First-principles data

Ag2Al3Cu in P3m1 | DFT-PBEsol | lowest optical phonon at the zone centre (negative if imaginary) 58.33 cm⁻¹ | resistivity from phonons at 300 K (in the basal plane) 7.320 μΩ cm | resistivity from phonons at 300 K (along c) 7.854 μΩ cm | electron-phonon coupling constant λ 0.322 | electrons' mean free path at 300 K 15.92 nm
LiPSr in P-6m2, +2.4% biaxial strain in the (11-20) plane | AM05 | lowest optical phonon at the zone centre (negative if imaginary) 110.8 cm⁻¹
SrMgAgSn2 in I-4m2, +3% uniaxial strain along [001] | SevenNet-l3i5 (machine-learned potential) | lowest optical phonon at the zone centre (negative if imaginary) 23.35 cm⁻¹
FIO2 in Cc, +3% biaxial strain in the (010) plane | r2SCAN+D3(BJ) (remark: doubtful: it relaxed to a cell whose proportions differ from the given one's by over 8%) | lowest optical phonon at the zone centre (negative if imaginary) 87.80 cm⁻¹
BNaO4Zr in I-4 | DFT-r2SCAN | lowest optical phonon at the zone centre (negative if imaginary) 119.4 cm⁻¹
chalcopyrite AgSe2Tl, -2.25% biaxial strain in the (100) plane | BEEF-vdW | lowest optical phonon at the zone centre (negative if imaginary) 18.97 cm⁻¹
FrLiCdTeSe in C2221 | DFT-r2SCAN | lowest optical phonon at the zone centre (negative if imaginary) 34.54 cm⁻¹ | mean electronic relative permittivity 5.045 | long-wavelength refractive index (mean over directions) 2.246
cinnabar CdTe, +2.4% biaxial strain in the (10-10) plane | Stillinger-Weber (force field) | lowest optical phonon at the zone centre (negative if imaginary) -25.85 cm⁻¹
AsCuNa2S4 in I-42m | HSEsol | lowest optical phonon at the zone centre (negative if imaginary) 71.81 cm⁻¹
AgBaSn in P-6m2 | DFT-PBEsol | lowest optical phonon at the zone centre (negative if imaginary) 86.36 cm⁻¹
orthorhombic B19 NiTi | SevenNet-l3i5 (machine-learned potential) (remark: doubtful: it relaxed to a cell whose proportions differ from the given one's by over 8%) | lowest optical phonon at the zone centre (negative if imaginary) 80.00 cm⁻¹
GeO2 in Pna21 | DFT-PBEsol | lowest optical phonon at the zone centre (negative if imaginary) 85.05 cm⁻¹
ordered Mg0.5Cd0.5S0.25Se0.75 in P3m1, +1% biaxial strain in the (11-20) plane | DFT-PBEsol | lowest optical phonon at the zone centre (negative if imaginary) 31.10 cm⁻¹
CsH6IrPb in P3m1 | DFT (LDA) | lowest optical phonon at the zone centre (negative if imaginary) 43.55 cm⁻¹ | mean electronic relative permittivity 5.693 | long-wavelength refractive index (mean over directions) 2.386 | birefringence (extraordinary less ordinary index) -0.494
L12 Ni3Pt in Pm-3m, +0.5% biaxial strain in the (001) plane | MEAM (force field) | lowest optical phonon at the zone centre (negative if imaginary) 158.6 cm⁻¹
cristobalite-type NOP in I212121, -1% biaxial strain in the (010) plane | DFT-PBEsol | lowest optical phonon at the zone centre (negative if imaginary) 219.7 cm⁻¹ | mean lattice thermal conductivity at 300 K 48.73 W/(m K) | mean lattice thermal conductivity at 300 K with a single isotope of each element 48.79 W/(m K)
ordered Mg0.25Cd0.5Zn0.25Se in R3m | DFT-PBEsol | lowest optical phonon at the zone centre (negative if imaginary) 27.94 cm⁻¹
MgO6P2 in P-31m | r2SCAN+D3(BJ)-ATM | lowest optical phonon at the zone centre (negative if imaginary) 295.4 cm⁻¹ | mean electronic relative permittivity 3.047 | long-wavelength refractive index (mean over directions) 1.746 | birefringence (extraordinary less ordinary index) -0.132 [experiment: MgO6P2 (amorphous): refractive index 1.4974 (at 546.1 nm)]
Mo4W5 in I4/mmm | MACE-MPA-0 (machine-learned potential) | lowest optical phonon at the zone centre (negative if imaginary) 112.9 cm⁻¹
CV2 in P-3m1, +1.2% uniaxial strain along [11-20] | DFT-HSE06 (remark: doubtful: the cells may differ in a second way, such as a distortion that only some of them made, so their differences needn't come from the stated change) | lowest optical phonon at the zone centre (negative if imaginary) 255.4 cm⁻¹
ordered Ba0.25Sr0.5Ca0.25Se in P2/m | DFT-r2SCAN | lowest optical phonon at the zone centre (negative if imaginary) 65.29 cm⁻¹
alpha-N4Si3, +4.5% biaxial strain in the (11-20) plane | DFT-r2SCAN | lowest optical phonon at the zone centre (negative if imaginary) 211.4 cm⁻¹ | mean electronic relative permittivity 4.142 | long-wavelength refractive index (mean over directions) 2.035 [experiment: unstrained N4Si3 (amorphous): electronic permittivity 3.8; unstrained N4Si3 (α, P31c): refractive index 2.1 (single crystal)]
Ge2InSbSe5 in R3m, on the lattice of Ge2BiSbSe5 | rVV10 | lowest optical phonon at the zone centre (negative if imaginary) 10.94 cm⁻¹
MgO3Si in Ibam, +2.25% shear strain between [001] and [010] | DFT-PBEsol | lowest optical phonon at the zone centre (negative if imaginary) 15.44 cm⁻¹